Simulation summary

Calculations on Bh-ordered PtCo with EAM (force field) yield a bulk modulus of 242 GPa.